Simulation summary

Rb2AgCuTe2 in P-6m2, on the lattice of K2AgCuTe2 by SevenNet-0 (machine-learned potential) -> bulk modulus 32 GPa
IrYGe2 in Cmcm by DFT (r2SCAN) -> bulk modulus 124 GPa
IrLiRbF6 in P312 by SevenNet-0 (machine-learned potential) -> bulk modulus 26 GPa
NbAuMg in P63/mmc by DFT (PBEsol) -> bulk modulus 131 GPa